First-principles data

At the HSE06 level, BiSbP [P-1, #2] shows a calculated electronic band gap of 0.00 eV.

At the HSE06 level, Na<sub>4</sub>LiPa<sub>3</sub>S<sub>8</sub> [R-3m, #166] shows a calculated electronic band gap of 0.00 eV.

At the HSE06 level, ordered Mg<sub>0.5</sub>Cd<sub>0.5</sub>Se [Cm, #8] shows a calculated electronic band gap of 2.52 eV.

According to HSE06, Na<sub>2</sub>LiInF<sub>6</sub> [P2<sub>1</sub>/c, #14] has a calculated electronic band gap of 7.68 eV.